## fluorite-type CoSi2 [Fm-3m], neutral Co vacancy, 24-atom cell
PBE results
density of states within about 0.4 eV of the Fermi level: 0.341 states/eV per atom

## InVSe4 [P2/m], sheet, 1 layer
PBE+D3(BJ) results
cleavage energy: 0.55 J/m2

## Mg₄H₂O₅ [#164], free-standing 2D crystal, 2L
revPBE+D3(BJ) results
ionization energy: 3.50 eV

## Cd₂HgS₃ [#119], point defect Au_Hg, on 1 of 5 sublattice sites
PBEsol results
lattice constant a: 4.140 Å
lattice constant c: 17.36 Å
mean distance from the doped site to its 4 nearest neighbours: 2.449 Å
change in volume per atom: -1.100 %